Calculated properties

Within HSE06 hybrid DFT, ZrAgGe2 (zirconium silver germanide) (space group P4/nmm, no. 129) is found to have a C44 of 71.75 GPa, an isotropic Poisson ratio (VRH) of 0.258, a longitudinal sound speed in the polycrystalline material of 5.079 km/s, an aggregate shear-wave velocity VS of 2.899 km/s and a Debye temperature from elastic constants of 366.1 K.